Computed values

Formula  System  Theory  Remark  Pseudocubic short-axis length [Å]  Intermediate axis length of the pseudocubic unit cell [Å]  Longest pseudocubic lattice constant [Å]
t-ZrO₂:Be (P42/nmc) with 3.12% Be on the cation sublattice and 1.56% charge-compensating V_O on the O sublattice  clamped to the polar phase's (111) plane at -2% biaxial strain, in its own lowest orientation, one quasi-random Zr31BeO63 cell  LDA  not checked against measurements  5.011  5.016  5.113